Calculated properties

aluminum nitride (AlN), Ga$_{Al}$–Ca$_{Al}$ complex, charge +1, spin 1, about C1 symmetry, nucleus: N with 2 Al at 1.90 to 1.93 Å, 1 Ga at 1.95 Å and 1 Ca at 2.22 Å, with the most spin by PBEsol on HSE06 geometries → isotropic ¹⁴N hfcc 7.53 MHz, nitrogen-14 anisotropic hyperfine parameter (A∥ − a)/2 12.6 MHz, ¹⁴N quadrupole coupling constant e²qQ/h 2.85 MHz, local spin population from Voronoi analysis 0.535 electrons